Computed values

Compound & Symmetry & Case & Theory & Remark & E$_{form}$ [eV] \\
\hline
ZrTiN2 & P-3m1 & neutral N vacancy (next to 3 Ti and 3 Zr), 32-atom cell, from the pure elements & MACE-MPA-0 (machine-learned potential) & - & 2.80 \\
Au5AgGa & P4/mmm & neutral Ga-on-Ag antisite, 28-atom cell, from the pure elements & DFT (r2SCAN) & - & 0.15 \\
tetragonal intermetallic KMg$_{4}$Bi$_{3}$ & P4/mmm & neutral bismuth monovacancy (V$_{\mathrm{Bi}}$) (4-fold site), 32-atom supercell, referenced to the pure elements & PET-OMat-S (machine-learned potential) & - & 1.81 \\
ZrPtSe2Te2 & P3m1 & neutral Zr vacancy (next to 3 Se and 3 Te), 36-atom cell, from the pure elements & rVV10 & - & 4.36 \\
orthorhombic HgZnSTe & I2$_{1}$2$_{1}$2$_{1}$ & neutral mercury monovacancy (V$_{\mathrm{Hg}}$), 32-atom supercell, referenced to the pure elements & PET-OMat-S (machine-learned potential) & - & 1.11 \\
rhombohedral cesium thallium bromide CsTlBr$_{2}$ & R-3m & neutral cesium-on-thallium antisite defect (Cs$_{\mathrm{Tl}}$), 28-atom supercell, referenced to the pure elements & r2SCAN+rVV10 & doubtful: it includes the strain energy of another functional's geometry & -2.26 \\
monoclinic Ti$_{5}$Mo$_{5}$Ge$_{3}$Si$_{3}$ & Cm & neutral silicon monovacancy (V$_{\mathrm{Si}}$) (next to 1 Ge, 5 Mo and 3 Ti), 32-atom supercell, referenced to the pure elements & DFT (r2SCAN) & - & 2.54 \\
tetragonal Rb$_{4}$SSe & P4/mmm & neutral sulfur-on-selenium antisite defect (S$_{\mathrm{Se}}$), 48-atom supercell, referenced to the pure elements & DFT-PBEsol & - & 0.04 \\
V2WMoS8 & P3m1 & neutral Mo-on-V antisite (site 1 of 2), 36-atom cell, from the pure elements & r2SCAN+D3(BJ) & - & 0.50 \\
monoclinic lanthanum tungsten oxide La$_{2}$WO$_{6}$ & P2$_{1}$/c & neutral hydrogen at an interstitial site (H$_{\mathrm{i}}$), 36-atom supercell, referenced to the pure elements & hybrid DFT (HSE06) & - & 0.57 \\
tetragonal zirconium indium germanide Zr$_{4}$InGe & P4/mcc & neutral indium-on-zirconium antisite defect (In$_{\mathrm{Zr}}$), 24-atom supercell, referenced to the pure elements & TM & doubtful: it includes the strain energy of another functional's geometry & 0.80 \\
tetragonal intermetallic TaNbW$_{6}$ & P4/mmm & neutral niobium monovacancy (V$_{\mathrm{Nb}}$), 32-atom supercell, referenced to the pure elements & DFT-PBEsol & - & 4.51 \\
orthorhombic zirconium titanium chromium nitride Zr$_{2}$Ti$_{3}$CrN$_{6}$ & Amm2 & neutral nitrogen monovacancy (V$_{\mathrm{N}}$) (site 3 of 6), 24-atom supercell, referenced to the pure elements & MACE-MPA-0 (machine-learned potential) & - & 2.80 \\
tetragonal intermetallic Sc$_{2}$IrAl & P4/mmm & neutral scandium monovacancy (V$_{\mathrm{Sc}}$), 32-atom supercell, referenced to the pure elements & SCAN+rVV10 & doubtful: it includes the strain energy of another functional's geometry & 2.70 \\
CaMg3O4 & Pmmm & neutral O vacancy (site 2 of 3), 32-atom cell, from the pure elements & DFT (r2SCAN) & - & 7.14 \\
trigonal hafnium zirconium tantalum nitride Hf$_{3}$Zr$_{2}$TaN$_{6}$ & P3m1 & neutral hafnium monovacancy (V$_{\mathrm{Hf}}$) (site 3 of 3), 48-atom supercell, referenced to the pure elements & hybrid DFT (HSE06) & doubtful: it includes the strain energy of another functional's geometry & 2.47 \\
monoclinic InGa$_{2}$PAs$_{2}$ & Cm & neutral phosphorus-on-arsenic antisite defect (P$_{\mathrm{As}}$) (next to 3 Ga and 1 In), 36-atom supercell, referenced to the pure elements & DFT (LDA) & doubtful: it includes the strain energy of another functional's geometry & -0.03 \\
tetragonal intermetallic TaPt$_{6}$Al & P4/mmm & neutral aluminum monovacancy (V$_{\mathrm{Al}}$), 32-atom supercell, referenced to the pure elements & hybrid DFT (HSE06) & doubtful: it includes the strain energy of another functional's geometry & 3.31 \\
monoclinic HfZrAs$_{2}$S$_{2}$ & C2 & neutral hydrogen at an interstitial site (H$_{\mathrm{i}}$), 30-atom supercell, referenced to the pure elements & r2SCAN+D3(BJ)-ATM & doubtful: it includes the strain energy of another functional's geometry & 0.65 \\
trigonal WMoSSe$_{2}$Te & P3m1 & neutral sulfur-on-tungsten antisite defect (S$_{\mathrm{W}}$) (next to 6 Se), 48-atom supercell, referenced to the pure elements & optB88-vdW & doubtful: it includes the strain energy of another functional's geometry & 5.03 \\
trigonal Hf$_{3}$S$_{4}$Se$_{2}$ & P31m & neutral sulfur monovacancy (V$_{\mathrm{S}}$) (site 1 of 2), 27-atom supercell, referenced to the pure elements & HSE06+D3(BJ) & doubtful: it includes the strain energy of another functional's geometry & 5.01 \\
monoclinic intermetallic Ni$_{2}$CuAl$_{3}$ & P2$_{1}$/m & neutral copper-on-nickel antisite defect (Cu$_{\mathrm{Ni}}$) (site 2 of 2), 24-atom supercell, referenced to the pure elements & r2SCAN+rVV10 & - & 0.92 \\
Zn7Ga3 & P-1 & neutral Ga-on-Zn antisite (site 3 of 4), 30-atom cell, Zn-rich & DFT-PBEsol & - & 0.01 \\
ZrIrIn5 & P4/mmm & neutral Ir vacancy, 28-atom cell, from the pure elements & rev-vdW-DF2 & doubtful: it includes the strain energy of another functional's geometry & 0.82 \\
Hf2TiNi4Ge4 & Immm & neutral Ni-on-Ge antisite (9-fold site), 33-atom cell, from the pure elements & optB88-vdW & doubtful: it includes the strain energy of another functional's geometry & 1.37 \\
tetragonal intermetallic Ti$_{3}$TaRu$_{3}$Co & P4mm & neutral titanium monovacancy (V$_{\mathrm{Ti}}$) (site 3 of 3), 32-atom supercell, referenced to the pure elements & DFT (r2SCAN) & doubtful & 4.06 \\
rhombohedral Cd$_{7}$ZnSeTe$_{7}$ & R3m & neutral tellurium-on-cadmium antisite defect (Te$_{\mathrm{Cd}}$) (site 3 of 7), 48-atom supercell, referenced to the pure elements & r2SCAN+SOC & doubtful: it includes the strain energy of another functional's geometry & 2.52 \\
orthorhombic strontium copper germanide Sr$_{3}$Cu$_{2}$Ge$_{3}$ & Cmcm & neutral interstitial germanium (Ge$_{\mathrm{i}}$), 32-atom supercell, referenced to the pure elements & optPBE-vdW & doubtful: it includes the strain energy of another functional's geometry & 0.35 \\
orthorhombic Al$_{4}$P$_{2}$AsSb & Amm2 & neutral antimony-on-phosphorus antisite defect (Sb$_{\mathrm{P}}$), 48-atom supercell, referenced to the pure elements & PET-OMat-S (machine-learned potential) & - & 0.98 \\
orthorhombic intermetallic La$_{4}$Pt$_{3}$Au & Pmm2 & neutral gold-on-platinum antisite defect (Au$_{\mathrm{Pt}}$) (site 3 of 3), 32-atom supercell, referenced to the pure elements & MACE-MPA-0 (machine-learned potential) & - & 0.71 \\
trigonal SnPtS$_{3}$Te & P3m1 & neutral tellurium monovacancy (V$_{\mathrm{Te}}$), 24-atom supercell, referenced to the pure elements & r2SCAN+rVV10 & - & 0.26 \\
hexagonal intermetallic Zr$_{2}$PtGa$_{3}$ & P6$_{3}$/mmc & neutral boron at an interstitial site (B$_{\mathrm{i}}$), 36-atom supercell, referenced to the pure elements & DFT-PBEsol & - & 1.82 \\